compound & system & method & remark & result \\
\hline
process LaBr$_3$(g) + e⁻ → LaBr$_2$(g) + Br⁺(g) + 2e⁻ & - & CCSD(T)//ωB97X-D3(BJ) & not checked against measurements & 0 K thermochemical threshold energy 16.33 eV \\
EtSH adsorbed on aminated monoclinic HfO2(001), with 3.8 bridging NH2 and 3.8 bridging OH per nm² & coverage 0.95 per nm², intact & r2SCAN+rVV10 & the surface is metastable, as it has a lower form & net QTAIM charge of the adsorbate 0.04 e; adsorption-induced change in vacuum level, ΔE$_{vac}$ -0.60 eV \\
CH$_3$-functionalized α-cristobalite SiO$_2$(101) with 4.9 Si–CH$_3$ sites/nm² & N atom (in N2O; bonded to N and O) of reacted N2O (turned into CH3N2O (with CH3 from the slab, on Si)), coverage 0.61 per nm² & r2SCAN+rVV10 & other products may be lower & interatomic distance between bonded N atoms 1.20 angstrom; interatomic distance between bonded N and O atoms 1.50 angstrom; height z (z = 0 at the top heavy atom of the adsorbate-free surface) 0.0 angstrom \\
an isolated pair of neutral V and Ba atoms & lowest electronic state found, the interaction energy over the bare nuclei's repulsion & scalar-relativistic r2SCAN & not checked against measurements & φ(r = 0.7 Å) 0.0240; φ(r = 0.8 Å) 0.0172; φ(r = 0.9 Å) 0.0125 \\